DFT results

## Pb2HfTiO6 (P4/mmm)
TASK results
remark: doubtful
hole mass (harmonic mean over directions): 0.523 m_e